First-principles data

[r²SCAN+rVV10] ZnIn22SnO32 (R3m): luminous transmittance in daylight (200 nm film) = 4 %, Q_LSP (−ε′/ε″) at 555 nm = 0.00, reflectivity at 555 nm = 11 %, difference in %R between polarizations (λ = 555 nm) = 9 points
[r²SCAN+rVV10] K8ScS4 (potassium scandium sulfide) (F-43m): luminous transmittance in daylight (200 nm film) = 26 %, Q_LSP (−ε′/ε″) at 555 nm = 0.00, reflectivity at 555 nm = 4 %, difference in %R between polarizations (λ = 555 nm) = 0 points